Computed values

compound  space group  method  absorption of a small sphere in water (400 to 700 nm) [μm²/μm³]  absorption of a small sphere in water (700 to 1350 nm) [μm²/μm³]
V4Zn  I4/mmm  r²SCAN  12  4.2
CaGaLaRh  Amm2  r²SCAN  19  6.1